* orthorhombic In4LaCa in Imm2, -2% [100] uniaxial strain: r2SCAN meta-GGA first-shell Ca bond distance (max.) 3.477 Å, average strain perpendicular to the loading direction 0.665 %
* monoclinic ZnCaBaCs2Se4 in Cm, +3% equibiaxial strain in (010): r2SCAN meta-GGA first-shell Ca bond distance (max.) 2.804 Å, strain along the (010) plane normal -1.612 %